Simulation summary

SrV2O4 (Cmcm, No. 63), fixed CaV2O4 cell
functional: r2SCAN
elastic Debye temperature: 738.5 K

LiSb3O4Cl2 (Amm2, No. 38)
functional: HSE06
elastic Debye temperature: 297.2 K